Computed values

Cl5 P4 S6 Ta1 (P-1) by r2SCAN+rVV10 -> electron density of states mass 6.3 m_e, effective density of conduction states at 300 K 4e+20 per cm³, distance to the next conduction band 0.01 eV, hole mass 8.0 m_e, hole density of states mass 7.3 m_e, effective density of valence states at 300 K 5e+20 per cm³
Er2 Re3 Si5 (P4/mnc) by r2SCAN -> states at Fermi level with spin-orbit coupling 0.36 per eV per atom
Ba1 Ga1 S4 Sb1 (P21/m) by r2SCAN+rVV10 -> hole mass (along b) 0.74 m_e, hole mass (at 3° from [101]) 1.8 m_e, hole mass (at 13° from [10−1]) 7.1 m_e
C13H13ClN2O3 (P21) by HSE06 -> calculated least direct gap 3.74 eV, calculated band gap with spin-orbit coupling 3.65 eV
O7 Sb1 Y3 (P-1) by r2SCAN -> bulk modulus 162 GPa
B4 Fe3 Mn1 (Pmm2) by r2SCAN -> elastic constant (C44) 196 GPa, elastic constant (C55) 185 GPa, elastic constant (C66) 209 GPa
Al1 Sr1 (R-3m) by r2SCAN+rVV10 -> unscreened plasma energy of free electrons 2.29 eV, least unscreened plasma energy over polarisations 1.58 eV, lowest plasmon 9.91 eV, plasmonic quality −ε1/ε2 at 633 nm 0.25, sunlight absorbed by an opaque piece 47 %, daylight through a 10 nm film 39 %
Br8 K1 Np1 Sr2 (P2/m) by r2SCAN+U -> magnetisation 0.10 T
ZnAl3 (Pm-3m) by r2SCAN -> colour CIELAB (L*) 94, colour CIELAB (a*) -2, colour CIELAB (b*) -2, colour CIELAB (C*) 2
ordered In0.5Al0.5F2 (P4/mmm) by r2SCAN -> hole mass (in the ab plane) 1.9 m_e, hole mass (along c) 19 m_e
ordered Sr0.5Ca0.5Zn (P4/mmm) by r2SCAN -> wavelength (dip in reflectance) 670 nm, reflectance (dip in reflectance) 52 %
C1 Cd1 Co1 Y2 (P4/mmm) by r2SCAN -> permittivity at 633 nm (ε1) 3.3, permittivity at 633 nm (ε2) 15